Calculated properties

Crystal; Symmetry; Case; Theory; Remark; Result
Ti3Pd; Pm-3m; -; PBEsol; doubtful; "density of states at the Fermi level 1.534 states/eV per atom; mean Fermi velocity 2.313 10⁵ m/s"
Pd3PtGe2Si2; Pm; -; r2SCAN; -; density of states at the Fermi level 0.219 states/eV per atom
NbSnS2Se2; P-6m2; at 6 GPa; PBE+D3(BJ); -; density of states at the Fermi level 0.433 states/eV per atom
Ti6BSi2; P-62m; +1.5% shear deformation between [1-100] and [0001]; PBE; -; "density of states at the Fermi level 0.608 states/eV per atom; energy relative to the unstrained cell 1.218 meV/atom; shear stress 1.768 GPa"